Simulation summary

| Compound | Space group | Theory | Remark | ΔE_mix vs. Cm GeSnSSe3 and Cm GeZrSSe3 [meV per atom] |
|---|---|---|---|---|
| Ge2ZrSnS2Se6 | P1 | DFT (LDA) | doubtful: it includes the strain energy of another functional's geometry | 18.64 |